Calculated properties

## In-Ga-O in the amorphous phase (In:Ga at. ratio 1:5), Ga atom (neighbours O at 1.88, 1.90 and 1.92 Å; nearest metal Ga at 3.08 Å; 1.9 Å from the defect) with the most spin in its sphere at an O vacancy holding one H (charge 0; as H on metal; the missing O was bonded to 1 In and 3 Ga; nearest metals Ga at 1.9 Å, Ga at 2.1 Å, In at 2.3 Å, Ga at 2.3 Å and In at 3.5 Å)
LAK on r2SCAN geometries results
remark: a learned potential made the glass; it may ionize in a larger cell; this form is never the stable one in HSE06
integrated s spin density within the atom's PAW sphere: 0.168 electrons
p-orbital spin population in the atom's PAW sphere: 0.098 electrons
d spin density integrated over the atom's PAW sphere: 0.007 electrons

## diamond cubic Si (space group Fd-3m, no. 227), B-Cr pair (B_Si–Crᵢ), charge +1, spin 2, about Cs symmetry, nucleus: Si with 4 Si at 2.35 to 2.46 Å and 1 Cr at 2.47 Å, 2.47 Å from the atom with the most spin, mean of 2 alike
r2SCAN on HSE06 geometries results
remark: the isotropic part lacks core polarization
isotropic HFCC of ²⁹Si: 9.37 MHz
A_dip(²⁹Si) (A∥ = A_iso + 2A_dip): -1.35 MHz

## GaP(001)-(2×2), H-covered, reaction Al(CH3)3(g) + H* → Al(CH3)2* + CH4(g) (exchange with a surface group; the molecule's C atom bonds to the surface group's H atom, and the rest of the molecule stays on the surface) at a surface P atom, one hydrogen atom per dimer, 1.18 nm² surface cell
transition-state theory on r2SCAN+rVV10 results
remark: not checked against measurements
log10 of the number of barrier crossings per second per free site from the gas at 1 Torr, 400 °C: 1.3
log10 of the number of barrier crossings per second per free site from the gas at 1 Torr, 550 °C: 1.1
log10 of the number of barrier crossings per second per free site from the gas at 1 Torr, 700 °C: 1.0
log10 k_ads→TS (k in s⁻¹) at 400 °C: 6.6
log10 k_ads→TS (k in s⁻¹) at 550 °C: 7.6
log10 k_ads→TS (k in s⁻¹) at 700 °C: 8.4

## interstitial H in amorphous In-Ga-Zn oxide (In:Ga:Zn = 2:2:1), charge -1, as a hydroxyl whose O is bonded to Zn at 2.08 Å, In at 2.11 Å, with the next O 2.2 Å from H
DFT-r2SCAN results
remark: a learned potential made the glass; this method's wavenumbers just missed their lab check
harmonic O-H stretching frequency: 3680 cm⁻¹
O–H distance: 0.968 Å
Bader net charge on hydrogen: 0.58 e

## amorphous SiBCN with 8% H (modelled as Si28B24N54C8H10), reaction Si-N + NH3 → Si-NH2 + H-N of one molecule with one Si-N bond, at one 1.67 Å bond picked as typical, with the attacked Si bonded to 3 N and 1 C, and the leaving N to 3 Si at angles of 124° and 140° to the bond, before the molecule comes
r2SCAN+rVV10 results
remark: the glass is a bond-switching model
QTAIM charge of the attacked Si center: 2.98 e
QTAIM charge of the leaving N atom: -2.33 e

## a-HfO₂ functionalized with OH at 6.7 groups/nm², surface Hf atom (bonded to 6 O, and to N of the adsorbate; 3.2 Å below the adsorbate-free surface's top heavy atom) beside intact adsorbed SiMe2(NMe2)2, surface concentration Γ = 0.84 nm⁻²
HSE06 ΔSCF on r2SCAN+rVV10 geometries results
remark: its lab check passed, but had no case like this; one small patch, and a learned potential made the glass; its calibration, in a metal, may not carry over; less sure for a transition metal in a compound
BE(Hf 4f7/2) relative to E_vac of the surface prior to adsorption (single-line experimental calibration): 20.79 eV

## ALD surface step H₂* + Cl* → HCl* + H* on Rh(111) with 7.0 nm⁻² of preadsorbed Cl, 1.01 nm² of surface per periodic cell
rev-vdW-DF2 results
H–H distance at the transition state (breaking bond): 1.70 Å
length of the forming H-Cl bond in the transition state: 1.34 Å
imaginary frequency of the transition state (magnitude, rigid slab): 317 cm⁻¹
q_ads(TS), net Bader charge: -0.03 e
ΔE_ZPE‡ for the forward reaction: 0.01 eV

## YPdGa₂ (space group Cmcm, no. 63), after r2SCAN structural relaxation, unit cell with a < c < b
PBEsol + Boltzmann transport with a constant mean free path results
remark: the same calculation in r2SCAN missed its lab check
Hall carrier concentration nH at 295 K (from the magnitude of the mean RH): 1.39 ×10²² cm⁻³
Hall mobility μH at 295 K per nanometer of mean free path: 2.84 cm²/(V s)

## beta-Ga2O3 (space group C2/m), Cu on Ga's site, charge +1, spin 3/2, on the Ga site with 6 O at a mean 2.00 Å, about Cs symmetry, nucleus: Ga with 4 O at 1.82 to 1.89 Å, 3.4 Å from the atom with the most spin, mean of 2 alike
DFT-HSE06 results
⁶⁹Ga quadrupole coupling constant: 25.3 MHz
η_EFG: 0.69
net unpaired spin inside the atomic Voronoi polyhedron: -0.002 electrons
PAW-sphere s spin population of the atom: -0.003 electrons
p-orbital spin population in the atom's PAW sphere: -0.004 electrons
d-projected spin magnetization within the atom's PAW sphere: 0.004 electrons

## SiHI2 adsorbed on Si-terminated NiSi2(111)
rev-vdW-DF2 results
remark: this method missed its lab check
energy of formation from HI(g), SiH₄(g) and H₂(g): -2.48 eV

## In-Ga-O in the amorphous phase (In:Ga at. ratio 1:2), In atom (neighbours O at 2.06, 2.10, 2.31 and 2.32 Å; nearest metal Ga at 3.06 Å; 2.08 Å from the defect) at an O vacancy (charge +1; the missing O was bonded to 2 In and 1 Ga; nearest metals Ga at 1.9 Å, In at 2.1 Å, In at 2.4 Å, Ga at 3.0 Å and Ga at 3.4 Å)
HSE06 on r2SCAN geometries results
remark: a learned potential made the glass; this form is never the stable one in HSE06
integrated s spin density within the atom's PAW sphere: 0.073 electrons
p-orbital spin population in the atom's PAW sphere: 0.043 electrons
d spin density integrated over the atom's PAW sphere: 0.007 electrons

## Ru + Pd system (two neutral atoms in free space), most stable electronic state found, plus sign indicates excess positive charge on the Pd side
scalar-relativistic r2SCAN results
dipole moment at a separation of 0.35 Å: -1.41 D
dipole moment at a separation of 0.4 Å: -0.98 D
dipole moment at a separation of 0.45 Å: -1.10 D
dipole moment at a separation of 0.5 Å: -1.26 D
dipole moment at a separation of 0.6 Å: -1.20 D
dipole moment at a separation of 0.7 Å: -2.00 D